Calculated properties

Q: What does PBE give for a thin (0001)-oriented layer of Co2Fe3 (thickness ≈ 8 Å, indexed as {111} in the underlying cubic cell, Ni substituted for the outermost Co)?
A: The magnetic moment is 2.12 μB/atom.

Task: estimate the PBE result for the (100) face of Al2Ga2Ce (space group I4/mmm) (film 4.2 angstroms in thickness).
Answer: magnetic moment 0.21 μB/atom